SmYbSe3 in Cmcm, no. 63 was studied in r2SCAN+rVV10, where its net moment without the 4f moments of Sm equals 0.00 μB per formula unit.